When a vacancy–hydrogen defect pair (V_Sb–H_i) in zinc-blende GaSb (charge +2, C3v symmetry, local vibrational mode: the 2nd highest of 2, a bend or wag of H across its bond to Ga, 2-fold degenerate) is calculated with DFT (r2SCAN), the Δω_harm (H→D at the defect) is -140.4 cm-1 and the ratio of harmonic wavenumbers before and after replacing the H atom in the defect with deuterium is 1.399.
We ran DFT (r2SCAN) on a vacancy of N next to interstitial H in wurtzite AlN in P63mc (charge -2, Cs symmetry, local vibrational mode: the 2nd highest of 3) and found that its Δω_harm (H→D at the defect) is -392.0 cm-1 and its ratio of harmonic wavenumbers before and after replacing the H atom in the defect with deuterium is 1.370.
When a phosphorus–nitrogen defect pair (P_N–N_i) in wurtzite GaN (charge -1, C1 symmetry, local vibrational mode: the 3rd highest of 3 found about its light atoms, shared by the defect's P and N, in a phonon gap) is calculated with DFT (r2SCAN) (remark: its lab check passed, but had no case like this), the harmonic ¹⁴N → ¹⁵N isotope shift for the defect N atom is -3.7 cm-1.
When a magnesium–hydrogen defect pair (Mg_Sc–H_i) in cubic Sc2O3 (charge 0, C1 symmetry, local vibrational mode: the 2nd highest of 3, a bend or wag of H across its bond to O) is calculated with DFT (r2SCAN), the Δω_harm (H→D at the defect) is -328.6 cm-1 and the ratio of harmonic wavenumbers before and after replacing the H atom in the defect with deuterium is 1.381.
We ran DFT (r2SCAN) on a silicon–tantalum defect pair (Si_Hf–Ta_Hf) in monoclinic HfO2 in P21/c, #14 (charge 0, C1 symmetry, local vibrational mode: the 2nd highest of 2, mainly a stretch of O-Si) (remark: its lab check passed, but had no case like this; may lie within the host's longitudinal optical band) and found that its ²⁸Si→³⁰Si isotope shift of the harmonic frequency for the defect's Si atom is -5.5 cm-1.
When a vacancy–hydrogen defect pair (V_O–H_i) in hexagonal GeO2 (charge -1, C2 symmetry, local vibrational mode: the 2nd highest of 4, a bend or wag of H across its bond to O) is calculated with DFT (r2SCAN) (remark: the structure may be metastable in r2SCAN), the Δω_harm (H→D at the defect) is -310.4 cm-1, the ratio of harmonic wavenumbers before and after replacing the H atom in the defect with deuterium is 1.398 and the harmonic wavenumber shift Δν for ¹⁸O-for-¹⁶O substitution at one oxygen atom 0.97 Å from the defect's hydrogen is -1.8 cm-1.
We ran DFT (r2SCAN) on N on O's site next to interstitial H in rutile SnO2 in P42/mnm (charge 0, Cs symmetry, local vibrational mode: the highest of 4, mainly a stretch of N-H) and found that its Δω_harm (H→D at the defect) is -912.5 cm-1, its ratio of harmonic wavenumbers before and after replacing the H atom in the defect with deuterium is 1.371 and its harmonic ¹⁴N → ¹⁵N isotope shift for the defect N atom is -7.0 cm-1.
When a nitrogen–vacancy defect pair (N_Se–V_Se) in 2H-WSe2 in P63/mmc, #194 (2H polytype, at the measured lattice, charge 0, C1 but nearly C3v symmetry, local vibrational mode: the highest of 3, mainly a stretch of W-N) is calculated with DFT (r2SCAN), the harmonic ¹⁴N → ¹⁵N isotope shift for the defect N atom is -22.8 cm-1.
When a silicon–oxygen defect pair (Si_Y–O_i) in C-type Y2O3 (charge -1, C1 symmetry, local vibrational mode: the 5th highest of 5 found about its light atoms) is calculated with DFT (r2SCAN) (remark: its lab check passed, but had no case like this; may lie within the host's longitudinal optical band), the Δω_harm (¹⁶O → ¹⁸O at the defect O) is -5.3 cm-1.
When a boron–hydrogen defect pair (B_Ga–H_i) in zinc-blende GaAs (charge -1, C3v symmetry, local vibrational mode: the 2nd highest of 4, a bend or wag of H across its bond to B, 2-fold degenerate) is calculated with DFT (r2SCAN), the Δω_harm (H→D at the defect) is -280.9 cm-1 and the ratio of harmonic wavenumbers before and after replacing the H atom in the defect with deuterium is 1.394.
When an aluminum–lithium defect pair (Al_Zn–Li_Zn) in sphalerite ZnSe (charge 0, Cs symmetry, local vibrational mode: the 2nd highest of 6) is calculated with DFT (r2SCAN), the harmonic frequency shift on replacing the defect's ⁷Li with ⁶Li is 29.5 cm-1.